DFT results

When Li1 Tl2 [I4/mmm, tetragonal] is calculated with anisotropic Eliashberg theory in r2SCAN, the Tc within anisotropic Migdal-Eliashberg theory at the r2SCAN level is 3.2 K.
When SrN2 (strontium diazenide) [I4/mmm, tetragonal] is calculated with r²SCAN, the ρ_calc is 4.23 g cm⁻³ and the D(EF) is 0.48 per eV per atom.
We ran r2SCAN+rVV10 on layered cesium antimony iodide and found that its electron density-of-states effective mass is 0.33 m₀, its effective electron mass mn* in the direction of lowest mass is 0.27 m₀, its largest principal value of the conduction-band effective mass tensor is 0.32 m₀, its vertical energy gap from the conduction band edge to the next band up is 0.94 eV, its DOS effective mass md* for holes is 2.43 m₀ and its hole effective mass in the lightest direction is 0.44 m₀.
When Ni1 Si4 [R-3m, rhombohedral] is calculated with r²SCAN, the highest zone-centre vibrational wavenumber excluding the longitudinal-optical (LO) shift is 502 1/cm, the frequency of the lowest-lying optical mode is 43 1/cm and the root mean square phonon frequency ω_rms is 297 1/cm.
We ran r2SCAN+rVV10 with independent particles and HSE06's gap, at 589 nm on F4 In2 O1 Zr1 [Pnma, orthorhombic] and found that its Δn at 589 nm (for hν < direct Eg) is 0.417 and its sub-direct-gap refractive index n(589 nm) is 2.18.
We ran r2SCAN+rVV10 on Cs1 F3 Hg2 [P-6m2, hexagonal] and found that its ρ_calc is 7.59 g cm⁻³, its energy relative to competing phases is 239 meV atom⁻¹ and its cohesive energy (E_coh) is 2.47 eV atom⁻¹.
When V6RhGa [Pm-3] is calculated with r²SCAN, the magnetization M is 0.0 μB per atom.
When Ge1 Hf1 S1 [P4/nmm, tetragonal] (wavelength: 633, thickness: 10) is calculated with r2SCAN, for the best-conducting or the mean polarisation, the lowest plasmon energy ħω_p (highest-conductivity or averaged polarization) is 20.46 eV.
We ran r²SCAN on SrH2 (strontium hydride) [Fm-3m, cubic] and found that its ρ_calc is 2.96 g cm⁻³, its energy relative to competing phases is 28 meV atom⁻¹ and its cohesive energy (E_coh) is 2.79 eV atom⁻¹. Experiment gives SrH2 (Pnma) a cohesive energy of 2.69 eV per atom. Experiment gives SrH2 (distorted PbCl2 type, Pnma) a density of 3.27 g/cm³.
When Ag1 Ba1 F1 S1 [P4/nmm, tetragonal] is calculated with r2SCAN+rVV10, the mean refractive index change per unit pressure is 6.09 10⁻³ per GPa, the maximum stress-optic coefficient is 12.14 per TPa, the maximum acousto-optic figure of merit M2 for longitudinal waves is 4.19 10⁻¹⁵ s³/kg and the max. Brillouin FOM (n⁷p²/ρv) is 158 10⁻⁹ m² s/kg.
When Na2 S4 Sn1 Sr1 [Fmm2, orthorhombic] is calculated with r²SCAN, the heat of formation is -1.3 eV atom⁻¹.
When Be3 Po4 Zn1 [I-42m, tetragonal] is calculated with r²SCAN (remark: without LO-TO splitting), the ω_max(Γ) is 467 1/cm.